ScAg8In2 (C2/m) by DFT (r2SCAN) -> interband ε2 at 3 eV 8.4, interband ε2 at 5 eV 4.0
Ta5W (P4/mmm) by DFT (r2SCAN) -> interband ε2 at 0.5 eV 84, interband ε2 at 0.75 eV 30, interband ε2 at 1 eV 12, interband ε2 at 1.25 eV 7.7, interband ε2 at 1.5 eV 8.3, interband ε2 at 2 eV 12
Mg2Pt8As (P4/mmm) by DFT (r2SCAN) -> interband ε2 at 0.5 eV 58, interband ε2 at 0.75 eV 38, interband ε2 at 1 eV 32, interband ε2 at 1.25 eV 38, interband ε2 at 1.5 eV 47, interband ε2 at 2 eV 29
Tb2Pd2In (P4/mbm) by DFT (r2SCAN) -> interband ε2 at 0.5 eV 71, interband ε2 at 0.75 eV 70, interband ε2 at 1 eV 36, interband ε2 at 1.25 eV 23, interband ε2 at 1.5 eV 16, interband ε2 at 2 eV 14
ZrAgB (Cmcm) by DFT (r2SCAN) -> interband ε2 at 3 eV 15, interband ε2 at 5 eV 9.0
La4RuIn12 (Im-3m) by DFT (r2SCAN) -> interband ε2 at 3 eV 11, interband ε2 at 5 eV 8.5
SrYb2(PO4)2·2H2O (C2/m) by DFT (r2SCAN) -> interband ε2 at 3 eV 0.58, interband ε2 at 5 eV 0.27
Ca3PdN (Pm-3m) by DFT (r2SCAN) -> interband ε2 at 3 eV 12, interband ε2 at 5 eV 1.9
Zr6N (P-31m) by DFT (r2SCAN) -> interband ε2 at 3 eV 13, interband ε2 at 5 eV 8.3
V4W4Mo3 (C2/m) by DFT (r2SCAN) -> interband ε2 at 0.5 eV 89, interband ε2 at 0.75 eV 51, interband ε2 at 1 eV 41, interband ε2 at 1.25 eV 39, interband ε2 at 1.5 eV 32, interband ε2 at 2 eV 24
YPt2Al (P63/mmc) by DFT (r2SCAN) -> interband ε2 at 0.5 eV 66, interband ε2 at 0.75 eV 58, interband ε2 at 1 eV 33, interband ε2 at 1.25 eV 21, interband ε2 at 1.5 eV 19, interband ε2 at 2 eV 11
Th2OsI2 (R-3m) by r2SCAN+rVV10 -> interband ε2 at 3 eV 12, interband ε2 at 5 eV 11